Q: What does r2SCAN meta-GGA give for AuAgSe2 (P21/c, monoclinic)?
A: The bulk modulus is 44 GPa.

Q: What does r²SCAN+rVV10 give for orthorhombic TiY2O5 (Pnma, orthorhombic)?
A: The volume is 13 Å³/atom.